DFT results

crystal & symmetry & case & functional & phonon frequency below which 50% of the heat is carried [cm^-1] & phonon frequency below which 90% of the heat is carried [cm^-1] \\
\hline
MgTa2O6 & P42/mnm & at 600 K & DFT (r2SCAN) & 72 & 271 \\